Relaxed structures from a DFT study of an adatom of Ni on free-standing monolayer SnSe (puckered)

They can include metastable forms and reference structures, such as a clean host or a free molecule. Learned potentials proposed many of the starting structures, and made any amorphous part.

A slab (NiSe50Sn50, charge +2), relaxed in HSE06:
101
Lattice="20.9809 0 0 0 22.5508 0 0 0 19" pbc="T T F"
Se 18.885 2.77 7.864
Sn 0.106 4.634 7.987
Sn 16.682 4.636 7.99
Se 18.884 20.751 8.015
Sn 0.122 0.026 8.056
Sn 4.273 0.009 8.099
Sn 12.517 0.01 8.1
Sn 16.668 0.027 8.056
Sn 8.394 4.548 8.108
Sn 4.271 4.599 8.114
Sn 12.516 4.602 8.117
Sn 8.395 22.543 8.142
Sn 4.219 9.108 8.218
Sn 12.566 9.108 8.221
Sn 16.794 9.082 8.17
Sn 20.973 9.083 8.169
Sn 8.392 9.159 8.197
Sn 16.797 13.568 8.226
Sn 20.969 13.568 8.225
Sn 4.215 18.04 8.215
Sn 8.395 17.989 8.183
Sn 12.572 18.041 8.216
Sn 16.8 18.103 8.179
Sn 20.967 18.103 8.18
Se 2.157 2.736 8.296
Se 6.306 2.688 8.347
Se 10.481 2.689 8.348
Se 14.63 2.738 8.297
Se 18.884 7.172 8.343
Sn 4.135 13.581 8.255
Sn 8.392 13.593 8.303
Sn 12.651 13.579 8.255
Se 2.179 20.665 8.324
Se 14.61 20.667 8.326
Se 2.071 7.168 8.353
Se 14.717 7.166 8.355
Se 6.329 7.271 8.396
Se 10.456 7.272 8.396
Se 6.207 11.685 8.446
Se 10.581 11.682 8.445
Se 18.884 11.693 8.431
Se 6.331 16.085 8.431
Se 10.459 16.087 8.433
Se 6.315 20.67 8.383
Se 10.474 20.671 8.383
Se 2.071 11.678 8.471
Se 14.716 11.678 8.471
Se 2.053 16.247 8.469
Se 14.734 16.246 8.47
Se 18.884 16.235 8.452
Sn 18.886 2.825 10.453
Sn 18.883 20.463 10.63
Se 16.965 4.668 10.736
Se 20.806 4.67 10.733
Se 0.181 0.334 10.765
Se 16.61 0.338 10.764
Se 4.199 0.448 10.763
Se 8.394 0.417 10.812
Se 12.588 0.449 10.764
Se 8.393 4.911 10.788
Se 4.246 5.006 10.802
Se 12.54 5.007 10.805
Se 4.101 9.323 10.931
Se 12.686 9.321 10.934
Se 16.824 9.405 10.856
Se 20.945 9.405 10.855
Se 8.392 9.534 10.898
Se 16.802 13.945 10.902
Se 20.966 13.945 10.902
Se 4.138 13.99 10.938
Se 12.648 13.987 10.938
Se 4.244 18.404 10.869
Se 8.394 18.428 10.85
Se 12.546 18.407 10.87
Se 16.894 18.704 10.86
Se 20.873 18.704 10.86
Ni 18.886 0.419 11.048
Sn 6.326 2.29 11.021
Sn 10.46 2.29 11.021
Sn 2.183 2.405 10.976
Sn 14.604 2.407 10.977
Sn 18.884 6.786 10.99
Sn 2.322 7.016 11.006
Sn 14.464 7.019 11.009
Se 8.395 13.821 10.99
Sn 2.134 20.439 11.027
Sn 14.653 20.44 11.03
Sn 6.365 6.819 11.058
Sn 10.42 6.819 11.059
Sn 2.032 11.276 11.133
Sn 14.755 11.275 11.133
Sn 18.885 11.318 11.103
Sn 6.33 11.391 11.102
Sn 10.45 11.396 11.101
Sn 2.075 15.836 11.136
Sn 6.254 15.843 11.111
Sn 10.532 15.84 11.113
Sn 14.711 15.834 11.136
Sn 18.884 15.811 11.125
Sn 6.309 20.295 11.063
Sn 10.48 20.296 11.064

A slab (NiSe50Sn50, charge +2, net moment 2 μB), relaxed in HSE06:
101
Lattice="20.9809 0 0 0 22.5508 0 0 0 19" pbc="T T F"
Sn -0.001 0.086 7.884
Sn 4.312 0.118 7.851
Sn 8.442 0.071 7.864
Sn 12.542 0.068 7.864
Sn 16.672 0.115 7.854
Sn 4.186 4.587 7.927
Sn 8.4 4.612 7.936
Sn 12.584 4.612 7.936
Sn 16.795 4.586 7.927
Sn 8.408 18.034 7.92
Sn 12.573 18.034 7.921
Sn 4.223 18.059 7.936
Sn 16.758 18.055 7.936
Sn -0.001 4.582 7.968
Sn 0 9.07 7.992
Sn 4.17 9.075 7.999
Sn 8.376 9.051 8.001
Sn 12.603 9.051 8.002
Sn 16.811 9.075 7.999
Sn 4.194 13.54 8.007
Sn 8.39 13.526 7.993
Sn 12.588 13.525 7.992
Sn 16.784 13.538 8.006
Sn 0 13.589 8.031
Se 2.154 20.766 7.969
Se 18.825 20.765 7.975
Se 6.276 2.686 8.097
Se 14.704 2.686 8.099
Se 10.492 2.754 8.111
Sn -0.001 18.124 8.082
Se 10.491 20.726 8.13
Se 6.352 20.761 8.104
Se 14.631 20.757 8.105
Se 2.099 2.671 8.152
Se 18.881 2.671 8.153
Se 10.488 7.122 8.176
Se 2.084 7.174 8.194
Se 6.274 7.19 8.183
Se 14.706 7.191 8.183
Se 18.895 7.174 8.195
Se 6.301 11.644 8.212
Se 14.676 11.641 8.212
Se 2.082 11.697 8.235
Se 10.489 11.666 8.227
Se 18.898 11.698 8.235
Se 2.113 16.24 8.233
Se 6.287 16.193 8.199
Se 10.49 16.157 8.174
Se 14.692 16.192 8.198
Se 18.867 16.236 8.234
Se 8.422 0.491 10.547
Se 12.562 0.486 10.547
Se 4.182 0.355 10.579
Se 16.797 0.356 10.58
Se -0.001 0.509 10.596
Se 0 4.888 10.646
Se 4.175 4.913 10.611
Se 8.342 4.889 10.638
Se 12.637 4.894 10.637
Se 16.805 4.913 10.611
Se 8.424 18.458 10.59
Se 12.557 18.457 10.591
Se 4.28 18.592 10.631
Se 16.7 18.584 10.632
Sn 2.545 20.591 10.567
Sn 18.446 20.577 10.575
Se -0.001 9.419 10.67
Se 4.181 9.42 10.679
Se 8.398 9.379 10.681
Se 12.58 9.377 10.682
Se 16.799 9.421 10.679
Se 4.208 13.923 10.676
Se 8.388 13.931 10.67
Se 12.591 13.93 10.669
Se 16.769 13.92 10.675
Se 0 14.011 10.705
Sn 2.215 2.398 10.812
Sn 6.426 2.402 10.751
Sn 10.494 2.374 10.784
Sn 14.564 2.391 10.753
Sn 18.762 2.398 10.814
Sn 10.492 6.789 10.836
Se 20.968 18.445 10.76
Sn 10.491 20.332 10.804
Sn 6.465 20.424 10.784
Sn 14.519 20.421 10.785
Sn 2.08 6.806 10.863
Sn 6.267 6.817 10.851
Sn 14.714 6.818 10.851
Sn 18.901 6.805 10.863
Sn 2.09 11.302 10.905
Sn 6.285 11.284 10.887
Sn 10.489 11.256 10.897
Sn 14.694 11.283 10.887
Sn 18.89 11.302 10.905
Sn 2.12 15.85 10.907
Sn 6.312 15.772 10.87
Sn 10.49 15.809 10.854
Sn 14.667 15.77 10.869
Sn 18.856 15.846 10.908
Ni 0.008 20.76 11.149

A slab (NiSe50Sn50, charge +2, net moment 2 μB), relaxed in HSE06:
101
Lattice="20.9809 0 0 0 22.5508 0 0 0 19" pbc="T T F"
Sn 0.078 0.022 7.92
Sn 4.241 0.033 7.928
Sn 8.392 0.012 7.936
Sn 12.542 0.033 7.928
Sn 16.706 0.022 7.919
Sn 8.391 4.54 7.9
Sn 0.06 4.634 7.877
Sn 4.246 4.585 7.908
Sn 12.537 4.585 7.908
Sn 16.723 4.633 7.877
Sn -0.001 9.1 7.918
Sn 4.219 9.085 7.946
Sn 8.392 9.111 7.937
Sn 12.565 9.085 7.946
Sn 16.784 9.1 7.918
Se 18.882 2.747 8
Sn 4.171 13.574 7.976
Sn 8.392 13.564 8.01
Sn 12.613 13.573 7.976
Sn 16.786 13.568 7.957
Sn 20.979 13.568 7.957
Sn 4.22 18.048 7.968
Sn 8.392 18.023 7.953
Sn 12.564 18.048 7.968
Sn 0.001 18.068 7.96
Sn 16.782 18.068 7.96
Se 18.882 20.735 7.999
Se 2.12 2.736 8.146
Se 6.297 2.682 8.149
Se 10.486 2.682 8.149
Se 14.664 2.736 8.146
Se 2.082 7.178 8.12
Se 14.702 7.178 8.119
Se 18.882 7.212 8.128
Se 2.141 20.684 8.144
Se 14.643 20.685 8.143
Se 6.315 7.23 8.151
Se 10.469 7.23 8.151
Se 2.091 11.686 8.188
Se 6.245 11.673 8.181
Se 10.539 11.673 8.181
Se 14.692 11.686 8.188
Se 18.882 11.692 8.163
Se 6.319 16.131 8.188
Se 10.465 16.131 8.189
Se 2.078 16.214 8.204
Se 14.705 16.215 8.204
Se 18.882 16.207 8.199
Se 6.297 20.699 8.173
Se 10.486 20.699 8.173
Se 0.19 0.375 10.614
Se 8.392 0.416 10.609
Se 16.593 0.375 10.614
Se 4.194 0.461 10.598
Se 12.589 0.461 10.598
Sn 18.882 3.019 10.604
Se 8.391 4.925 10.576
Se 16.879 4.883 10.607
Se 20.886 4.884 10.607
Se 4.226 5 10.592
Se 12.557 5 10.592
Se 4.138 9.367 10.649
Se 12.646 9.366 10.649
Se 16.799 9.439 10.601
Se 20.965 9.439 10.602
Se 8.392 9.486 10.632
Se -0.002 13.928 10.636
Se 16.785 13.928 10.636
Se 4.224 18.42 10.63
Se 8.392 18.436 10.624
Se 12.56 18.421 10.63
Sn 18.882 20.281 10.605
Se 8.392 13.86 10.693
Se 4.173 13.954 10.659
Se 12.611 13.955 10.659
Se 16.83 18.553 10.655
Se 20.934 18.553 10.655
Sn 6.329 2.295 10.824
Sn 10.454 2.295 10.824
Sn 2.214 2.443 10.817
Sn 14.569 2.444 10.817
Sn 6.356 6.828 10.821
Sn 10.427 6.828 10.821
Sn 2.284 7.001 10.776
Sn 14.498 7.002 10.776
Sn 18.882 6.952 10.794
Sn 6.309 11.338 10.841
Sn 10.475 11.338 10.841
Sn 18.882 11.343 10.835
Sn 6.305 20.302 10.847
Sn 10.478 20.303 10.847
Sn 2.147 20.384 10.832
Sn 14.637 20.385 10.831
Sn 2.067 11.316 10.854
Sn 14.716 11.316 10.854
Sn 2.101 15.805 10.872
Sn 6.288 15.812 10.865
Sn 10.496 15.812 10.865
Sn 14.682 15.806 10.872
Sn 18.882 15.788 10.869
Ni 18.882 0.387 11.123

A slab (NiSe50Sn50, charge +1, net moment 1 μB), relaxed in HSE06:
101
Lattice="20.9809 0 0 0 22.5508 0 0 0 19" pbc="T T F"
Sn 4.285 0.092 7.847
Sn -0.001 0.038 7.91
Sn 8.436 0.075 7.856
Sn 12.553 0.071 7.857
Sn 16.703 0.087 7.854
Sn 4.173 4.571 7.941
Sn 8.392 4.61 7.935
Sn 12.597 4.61 7.935
Sn 16.808 4.57 7.943
Sn 4.228 18.048 7.904
Sn 8.408 18.03 7.893
Sn 12.574 18.029 7.895
Sn 16.754 18.041 7.906
Sn 0 4.554 7.98
Sn 0 9.073 7.999
Sn 4.165 9.074 7.994
Sn 8.373 9.053 7.98
Sn 12.606 9.053 7.981
Sn 16.817 9.074 7.994
Sn 8.388 13.514 7.955
Sn 12.59 13.511 7.954
Sn 0.001 13.619 8.034
Sn 4.185 13.561 7.998
Sn 16.794 13.557 7.997
Se 2.17 20.733 7.957
Se 18.815 20.729 7.969
Se 6.276 2.689 8.096
Se 14.705 2.69 8.102
Se 10.494 2.754 8.1
Se 10.49 16.156 8.131
Sn -0.002 18.148 8.122
Se 10.492 20.734 8.095
Se 6.353 20.758 8.076
Se 14.634 20.752 8.079
Se 2.094 2.659 8.169
Se 18.888 2.66 8.17
Se 10.486 7.143 8.154
Se 2.082 7.179 8.194
Se 6.263 7.193 8.17
Se 14.718 7.195 8.17
Se 18.9 7.179 8.195
Se 14.685 11.646 8.174
Se 2.074 11.716 8.223
Se 6.292 11.652 8.176
Se 10.488 11.651 8.184
Se 18.909 11.717 8.223
Se 2.123 16.24 8.21
Se 6.306 16.179 8.159
Se 14.673 16.175 8.159
Se 18.859 16.233 8.211
Se 8.422 0.479 10.534
Se 12.567 0.471 10.534
Se 4.192 0.35 10.559
Se 16.788 0.354 10.563
Se 0 0.475 10.602
Se 4.181 4.915 10.616
Se 8.354 4.904 10.624
Se 12.624 4.913 10.622
Se 16.8 4.914 10.618
Se 8.399 13.921 10.627
Se 12.578 13.918 10.625
Se 8.431 18.459 10.556
Se 12.552 18.458 10.557
Se 16.68 18.541 10.587
Se 4.303 18.556 10.584
Sn 2.488 20.516 10.584
Sn 18.513 20.488 10.597
Sn 6.382 2.356 10.747
Se 0.001 4.89 10.653
Se 0 9.435 10.671
Se 4.178 9.438 10.667
Se 8.389 9.393 10.652
Se 12.586 9.39 10.653
Se 16.804 9.439 10.667
Se 4.218 13.933 10.658
Se 16.759 13.925 10.657
Se 0.002 14.051 10.703
Sn 6.45 20.407 10.75
Sn 2.174 2.321 10.829
Sn 14.618 2.339 10.754
Sn 18.804 2.322 10.831
Sn 10.499 2.366 10.765
Sn 6.269 6.808 10.834
Sn 10.493 6.8 10.815
Sn 14.712 6.81 10.835
Sn 6.281 11.304 10.849
Sn 14.699 11.303 10.847
Sn 6.317 15.768 10.83
Sn 10.49 15.8 10.806
Sn 14.663 15.762 10.83
Se 20.968 18.383 10.787
Sn 10.494 20.336 10.765
Sn 14.54 20.401 10.753
Sn 2.084 6.792 10.858
Sn 18.898 6.791 10.858
Sn 2.091 11.318 10.886
Sn 10.489 11.257 10.854
Sn 18.89 11.319 10.887
Sn 2.111 15.903 10.887
Sn 18.867 15.898 10.89
Ni 0.015 20.733 11.153

A slab (NiSe50Sn50, charge -1, net moment 1 μB), relaxed in r2SCAN+rVV10:
101
Lattice="20.8404 0 0 0 22.4615 0 0 0 19" pbc="T T F"
Sn 16.642 4.637 7.749
Sn 12.426 9.052 7.712
Sn 16.649 9.061 7.729
Sn 8.308 13.538 7.726
Sn 12.446 13.525 7.704
Sn 16.662 13.528 7.715
Sn 12.454 18.003 7.74
Sn 16.67 22.377 7.73
Sn 12.482 0.082 7.819
Sn 12.504 4.517 7.805
Sn 0.036 9.046 7.776
Sn 4.198 9.033 7.799
Sn 8.307 8.99 7.777
Sn 0.032 13.538 7.761
Sn 4.201 13.543 7.782
Sn 16.657 17.99 7.766
Sn 8.316 18.056 7.792
Sn 8.288 0.067 7.881
Sn 4.093 4.467 7.932
Sn 8.296 4.52 7.857
Sn 0.018 4.568 7.875
Se 10.382 11.623 7.942
Se 14.578 11.666 7.934
Sn 0.057 18.037 7.854
Sn 4.18 18.052 7.852
Se 18.722 20.431 7.938
Sn 4.057 0.048 8.001
Se 14.65 2.668 8.016
Se 6.227 7.095 8.044
Se 10.415 7.106 8.016
Se 14.55 7.209 7.971
Se 18.765 7.196 8.007
Se 6.245 11.61 8.006
Se 2.101 11.659 8.004
Se 18.767 11.669 7.97
Se 2.121 16.12 8.05
Se 6.265 16.146 7.985
Se 10.377 16.123 7.971
Se 14.536 16.107 7.957
Se 18.775 16.166 8.011
Se 14.547 20.601 7.99
Se 10.416 2.649 8.071
Se 18.714 2.792 8.051
Se 2.096 7.165 8.075
Se 6.213 20.648 8.137
Se 10.41 20.668 8.054
Se 6.217 2.64 8.162
Se 1.989 2.592 8.259
Se 1.975 20.683 8.287
Sn 20.581 0.109 8.491
Se 16.692 0.249 10.389
Se 16.631 5.039 10.424
Se 8.337 9.381 10.43
Se 12.482 9.446 10.369
Se 16.655 9.442 10.389
Se 20.831 9.44 10.438
Se 12.468 13.85 10.371
Se 4.19 13.886 10.449
Se 8.332 13.878 10.382
Se 16.653 13.882 10.381
Se 20.835 13.88 10.43
Se 12.487 18.355 10.4
Se 8.358 0.426 10.545
Se 12.587 0.455 10.479
Se 8.351 4.927 10.511
Se 12.555 4.899 10.463
Se 20.787 4.959 10.545
Se 4.16 9.411 10.463
Se 0.009 18.318 10.549
Se 4.25 18.267 10.509
Se 16.575 18.274 10.454
Se 8.37 18.375 10.464
Se 4.149 4.94 10.574
Sn 14.555 6.903 10.642
Sn 10.391 11.308 10.616
Sn 14.558 11.324 10.603
Sn 18.741 11.33 10.636
Sn 10.4 15.741 10.636
Sn 14.549 15.747 10.615
Sn 18.693 20.063 10.615
Ni 18.998 0.144 10.704
Se 4.163 0.434 10.67
Sn 10.471 2.286 10.736
Sn 14.72 2.377 10.669
Sn 18.696 2.656 10.735
Sn 6.25 6.798 10.719
Sn 10.451 6.776 10.684
Sn 2.074 6.852 10.74
Sn 18.735 6.923 10.679
Sn 2.083 11.31 10.669
Sn 6.263 11.271 10.671
Sn 18.741 15.747 10.665
Sn 2.097 15.753 10.704
Sn 6.237 15.8 10.663
Sn 10.452 20.245 10.707
Sn 14.582 20.266 10.666
Sn 6.263 2.275 10.827
Sn 6.249 20.188 10.781
Sn 2.087 2.335 10.948
Sn 2.059 20.223 10.922
Se 0.311 0.164 11.296

A slab (NiSe50Sn50, charge -1, net moment 1 μB), relaxed in HSE06:
101
Lattice="20.9809 0 0 0 22.5508 0 0 0 19" pbc="T T F"
Sn 8.388 9.037 8.002
Sn 0.027 9.066 7.99
Sn 4.239 9.069 7.985
Sn 12.542 9.071 7.979
Sn 16.761 9.067 7.988
Sn 0.021 13.573 7.973
Sn 4.231 13.576 7.972
Sn 8.386 13.587 7.956
Sn 12.55 13.576 7.969
Sn 16.771 13.572 7.971
Sn 4.232 18.082 8.013
Sn 8.39 18.096 8.008
Sn 12.552 18.08 8.012
Sn 16.765 18.087 8.049
Sn 4.19 0.057 8.115
Sn 8.392 0.06 8.091
Sn 12.599 0.051 8.114
Sn 4.178 4.527 8.082
Sn 8.393 4.542 8.071
Sn 12.604 4.524 8.079
Sn 0.004 4.584 8.073
Sn 16.782 4.585 8.067
Se 2.104 11.69 8.136
Se 6.301 11.653 8.135
Se 10.48 11.66 8.133
Se 14.682 11.696 8.132
Se 18.885 11.701 8.137
Se 6.321 16.167 8.137
Se 10.461 16.169 8.133
Sn 0.026 18.087 8.05
Se 6.289 7.13 8.19
Se 10.495 7.135 8.189
Se 2.119 7.191 8.182
Se 14.662 7.201 8.176
Se 18.882 7.199 8.183
Se 2.129 16.18 8.163
Se 14.659 16.184 8.16
Se 18.885 16.224 8.184
Se 18.886 20.567 8.189
Se 6.292 20.717 8.243
Se 10.493 20.717 8.241
Sn 16.825 0.007 8.297
Sn 20.953 0.002 8.283
Se 2.052 2.647 8.287
Se 10.499 2.649 8.263
Se 6.288 2.651 8.264
Se 14.734 2.651 8.286
Se 18.879 2.74 8.302
Se 2.112 20.692 8.271
Se 14.68 20.694 8.271
Se 4.199 9.452 10.644
Se 12.585 9.456 10.638
Se 16.782 9.455 10.649
Se 0.004 13.924 10.64
Se 4.212 13.916 10.638
Se 8.392 13.918 10.614
Se 12.575 13.917 10.635
Se 16.781 13.924 10.638
Se 4.173 4.934 10.735
Se 8.395 4.945 10.726
Se 12.614 4.931 10.732
Se 0.003 4.99 10.739
Se 16.769 4.999 10.733
Se 8.394 9.421 10.656
Se -0.001 9.454 10.651
Se 0.045 18.38 10.739
Se 4.254 18.368 10.671
Se 8.394 18.425 10.68
Se 12.531 18.361 10.67
Se 16.742 18.381 10.738
Se 4.169 0.438 10.777
Se 8.395 0.418 10.754
Se 12.621 0.432 10.776
Sn 14.674 6.894 10.845
Sn 2.104 11.341 10.802
Sn 6.306 11.324 10.803
Sn 10.48 11.328 10.8
Sn 14.678 11.349 10.797
Sn 18.88 11.357 10.8
Sn 2.116 15.807 10.819
Sn 6.296 15.812 10.806
Sn 10.493 15.818 10.803
Sn 14.669 15.811 10.815
Sn 18.882 15.801 10.836
Sn 18.883 20.153 10.845
Sn 6.287 2.284 10.928
Sn 10.51 2.284 10.928
Sn 6.283 6.811 10.86
Sn 10.506 6.814 10.858
Sn 2.101 6.881 10.851
Sn 18.877 6.92 10.854
Sn 2.104 20.313 10.937
Sn 6.287 20.279 10.892
Sn 10.507 20.281 10.891
Sn 14.683 20.318 10.936
Ni 18.88 0.142 11.044
Se 0.169 0.205 10.963
Se 16.611 0.2 10.98
Sn 2.069 2.366 10.955
Sn 14.716 2.378 10.955
Sn 18.864 2.636 10.99

A slab (NiSe50Sn50, charge -2), relaxed in r2SCAN+rVV10:
101
Lattice="20.8404 0 0 0 22.4615 0 0 0 19" pbc="T T F"
Sn 8.369 9.025 7.244
Sn 12.472 9.027 7.243
Sn 4.19 9.022 7.311
Sn 16.649 9.023 7.312
Sn 8.34 13.517 7.287
Sn 12.5 13.517 7.288
Sn 8.313 4.438 7.45
Sn 4.193 4.505 7.439
Sn 16.649 4.504 7.441
Sn -0.001 9.043 7.354
Se 10.419 11.578 7.441
Sn 4.166 13.593 7.418
Sn 16.674 13.595 7.418
Sn 12.531 4.437 7.451
Sn -0.001 4.512 7.514
Se 10.422 7.13 7.527
Se 6.229 11.681 7.522
Se 14.612 11.683 7.523
Sn -0.001 13.6 7.475
Se 2.082 7.176 7.605
Se 6.256 7.153 7.557
Se 14.585 7.154 7.559
Se 18.757 7.176 7.606
Se 2.08 11.704 7.61
Se 18.759 11.704 7.611
Sn 8.33 18.055 7.567
Sn 12.51 18.053 7.566
Sn 8.269 0.022 7.684
Sn 12.572 0.022 7.684
Se 6.302 16.125 7.686
Se 14.536 16.124 7.687
Se 10.42 16.205 7.687
Sn 4.162 18.017 7.696
Sn 16.676 18.015 7.693
Sn -0.001 22.251 7.733
Se 6.23 2.599 7.826
Se 10.422 2.586 7.78
Se 14.613 2.596 7.827
Se 2.113 2.709 7.869
Se 18.728 2.707 7.871
Se 2.071 16.16 7.886
Se 18.769 16.16 7.882
Sn 0 18.117 7.85
Se 10.42 20.657 7.883
Sn 3.976 22.374 7.866
Sn 16.868 22.37 7.87
Se 6.173 20.627 8.006
Se 14.668 20.626 8.003
Se 1.984 20.544 8.517
Se 18.859 20.539 8.515
Se 8.343 9.422 9.882
Se 12.497 9.423 9.883
Se 8.386 13.76 9.932
Se 12.453 13.761 9.933
Se 0 9.438 10.01
Se 4.189 9.434 9.958
Se 16.652 9.435 9.96
Se 4.211 5.039 10.068
Se 8.357 4.995 10.062
Se 12.487 4.992 10.063
Se 16.63 5.038 10.07
Se 0 5.064 10.136
Sn 10.42 11.373 10.132
Se 4.219 13.835 10.087
Se 16.62 13.836 10.088
Se 0.001 0.873 10.243
Sn 6.306 6.905 10.236
Sn 10.422 6.879 10.211
Sn 14.534 6.905 10.238
Sn 6.294 11.303 10.189
Sn 14.546 11.304 10.19
Se 0.001 13.812 10.156
Se 12.511 0.45 10.328
Se 8.331 0.452 10.327
Sn 2.117 6.908 10.281
Sn 18.723 6.907 10.282
Sn 2.102 11.303 10.26
Sn 18.738 11.304 10.261
Sn 10.419 15.593 10.311
Se 4.344 18.058 10.345
Se 16.499 18.06 10.342
Se 8.368 18.34 10.251
Se 12.472 18.34 10.25
Sn 6.215 15.813 10.368
Sn 14.625 15.815 10.37
Se 4.155 0.538 10.459
Se 16.692 0.53 10.464
Sn 6.245 2.347 10.513
Sn 10.422 2.314 10.462
Sn 14.602 2.34 10.514
Sn 2.11 15.673 10.516
Sn 18.73 15.673 10.514
Sn 10.42 20.229 10.523
Sn 2.182 2.56 10.555
Sn 18.659 2.557 10.557
Se -0.001 18.057 10.561
Sn 6.207 20.077 10.632
Sn 14.633 20.076 10.629
Sn 1.738 20.092 11.307
Sn 19.103 20.091 11.307
Ni 0 21.701 11.757

A slab (NiSe50Sn50, charge -2, net moment 2 μB), relaxed in r2SCAN+rVV10:
101
Lattice="20.8404 0 0 0 22.4615 0 0 0 19" pbc="T T F"
Sn 4.189 4.525 7.417
Sn 8.328 4.482 7.445
Sn 12.516 4.482 7.446
Sn 16.655 4.52 7.417
Sn 0 9.037 7.402
Sn 4.187 9.028 7.378
Sn 16.655 9.029 7.378
Sn 8.363 9.052 7.354
Sn 12.481 9.051 7.354
Sn 8.336 13.522 7.369
Sn 12.507 13.523 7.369
Sn 4.169 13.551 7.433
Sn 16.674 13.552 7.434
Sn 0.003 22.313 7.416
Sn 0 4.524 7.469
Sn 0.001 13.555 7.473
Sn 8.331 18.018 7.506
Sn 12.511 18.02 7.507
Sn 8.284 0.016 7.569
Sn 12.559 0.014 7.569
Se 6.266 7.17 7.621
Se 10.422 7.152 7.609
Se 14.578 7.168 7.622
Se 10.422 11.61 7.556
Se 6.237 11.657 7.604
Se 14.606 11.66 7.605
Sn 4.163 18.001 7.593
Sn 16.681 18.001 7.594
Se 10.422 2.618 7.733
Se 2.084 7.174 7.654
Se 18.757 7.176 7.653
Se 2.082 11.671 7.66
Se 18.761 11.671 7.66
Se 6.283 16.111 7.68
Se 14.56 16.113 7.679
Se 10.42 16.166 7.688
Sn 0.002 18.054 7.663
Sn 4.038 22.43 7.656
Sn 16.805 22.431 7.658
Se 6.239 2.626 7.757
Se 14.603 2.623 7.757
Se 2.117 2.72 7.778
Se 18.726 2.714 7.781
Se 2.076 16.135 7.803
Se 18.767 16.135 7.804
Se 10.421 20.64 7.786
Se 14.656 20.617 7.85
Se 6.187 20.62 7.85
Se 1.99 20.591 8.132
Se 18.855 20.592 8.13
Se 0.004 0.812 10.029
Se 4.179 9.419 10.033
Se 8.345 9.432 10.002
Se 12.499 9.431 10.001
Se 16.663 9.421 10.033
Se 8.359 13.82 10.013
Se 12.483 13.822 10.013
Se 0 4.983 10.123
Se 4.203 4.997 10.069
Se 8.35 4.955 10.081
Se 12.493 4.954 10.082
Se 16.642 4.994 10.069
Se 0.001 9.418 10.065
Se 0.001 13.824 10.147
Se 4.192 13.866 10.095
Se 16.651 13.867 10.096
Se 8.329 0.426 10.218
Se 12.514 0.425 10.218
Sn 10.422 11.371 10.239
Se 4.27 18.164 10.249
Se 16.573 18.166 10.249
Se 8.348 18.355 10.177
Se 12.492 18.353 10.179
Se 4.141 0.472 10.294
Se 16.702 0.468 10.296
Sn 2.097 6.843 10.324
Sn 10.422 6.832 10.281
Sn 18.744 6.843 10.323
Sn 6.291 6.857 10.29
Sn 14.553 6.855 10.29
Sn 2.093 11.287 10.318
Sn 6.274 11.303 10.272
Sn 14.568 11.304 10.272
Sn 18.749 11.288 10.318
Sn 10.419 15.641 10.336
Sn 6.231 2.299 10.434
Sn 10.421 2.284 10.405
Sn 14.613 2.297 10.434
Sn 6.176 15.842 10.363
Sn 14.665 15.842 10.363
Se 0.002 18.112 10.372
Sn 10.421 20.228 10.436
Sn 2.172 2.468 10.485
Sn 18.674 2.462 10.488
Sn 2.074 15.718 10.46
Sn 18.767 15.718 10.46
Sn 6.196 20.129 10.496
Sn 14.646 20.128 10.496
Sn 1.75 20.227 10.9
Sn 19.094 20.227 10.897
Ni -0.001 21.768 11.646

A slab (NiSe50Sn50, charge -2), relaxed in r2SCAN+rVV10:
101
Lattice="20.8404 0 0 0 22.4615 0 0 0 19" pbc="T T F"
Sn 0.019 13.548 7.549
Sn 4.239 13.529 7.507
Sn 8.371 13.498 7.465
Sn 12.459 13.525 7.535
Sn 8.365 8.866 7.645
Sn 0.052 9.046 7.622
Sn 4.287 8.999 7.573
Sn 16.64 9.028 7.645
Sn 16.638 13.528 7.566
Sn 12.495 17.982 7.644
Sn 0.102 4.564 7.704
Sn 12.472 8.957 7.678
Se 6.301 11.624 7.741
Se 10.407 16.124 7.744
Sn 20.834 18.037 7.725
Sn 4.204 18.069 7.664
Sn 8.36 18.091 7.651
Se 10.406 11.589 7.774
Se 14.576 11.647 7.799
Se 2.114 11.693 7.756
Se 18.77 11.673 7.796
Se 2.152 16.142 7.829
Se 14.54 16.059 7.845
Se 6.285 16.198 7.789
Sn 16.594 18.057 7.762
Sn 8.41 0.083 7.928
Sn 8.33 4.462 7.946
Se 18.723 16.187 7.894
Sn 20.786 22.365 7.914
Sn 4.159 0.104 7.982
Sn 4.014 4.367 8.041
Sn 12.673 4.394 8.036
Sn 16.719 4.545 7.963
Se 6.25 7.03 7.99
Se 10.464 7.006 8.001
Se 2.177 7.242 7.963
Se 14.584 7.152 8.033
Se 18.765 7.223 7.967
Se 6.291 20.688 8.012
Sn 12.667 0.093 8.079
Se 18.756 20.34 8.102
Se 2.084 20.613 8.068
Se 10.513 20.7 8.112
Se 6.205 2.61 8.244
Se 18.873 2.834 8.181
Se 10.483 2.645 8.25
Se 14.795 2.547 8.447
Se 14.722 20.72 8.36
Se 1.862 2.603 8.565
Sn 16.979 0.054 8.689
Se 8.333 13.887 10.105
Se 4.24 9.522 10.201
Se 12.44 13.845 10.185
Se 0.03 13.896 10.21
Se 4.246 13.861 10.162
Se 16.667 13.865 10.228
Se 0.081 5.317 10.315
Se 8.353 9.404 10.255
Se 0.051 9.54 10.251
Se 12.484 9.466 10.305
Se 16.669 9.518 10.282
Se 12.404 18.134 10.292
Se 4.208 18.344 10.333
Se 8.341 18.301 10.307
Sn 2.163 11.389 10.432
Sn 6.336 11.361 10.425
Sn 6.306 15.763 10.445
Sn 10.409 15.824 10.436
Se 0.113 18.173 10.417
Se 16.54 18.175 10.449
Sn 10.395 11.324 10.456
Sn 14.543 11.37 10.474
Sn 18.775 11.386 10.468
Sn 2.149 15.75 10.475
Sn 14.531 15.722 10.51
Sn 18.751 15.724 10.535
Se 4.211 0.198 10.63
Se 8.37 0.378 10.607
Se 8.329 4.942 10.574
Se 4.132 4.991 10.62
Se 12.563 4.967 10.642
Se 16.763 5.099 10.593
Se 20.698 22.455 10.579
Sn 6.226 6.814 10.684
Sn 10.433 6.801 10.692
Sn 14.63 6.904 10.719
Sn 2.192 7.039 10.657
Sn 18.758 7.064 10.653
Sn 10.427 20.056 10.709
Sn 2.075 20.165 10.719
Sn 6.15 20.355 10.678
Se 12.528 0.435 10.759
Sn 18.759 19.915 10.795
Ni 18.424 0.016 10.873
Sn 6.165 2.122 10.889
Sn 10.427 2.271 10.904
Sn 18.915 2.52 10.851
Sn 14.551 20.106 10.961
Sn 14.696 2.179 11.13
Sn 1.058 2.632 11.171
Se 16.278 22.357 11.535
